DFT results

cubic CuV2O4 in Fd-3m, No. 227; r2SCAN meta-GGA; density: 5.29 g/cm³; energy above competing phases: 101 meV/atom; cohesive energy: 5.68 eV/atom; states at Fermi level: 0.58 per eV per atom
BeAl2SnN4 in I-42m; r2SCAN meta-GGA; density: 4.60 g/cm³; energy above competing phases: 60 meV/atom; cohesive energy: 5.18 eV/atom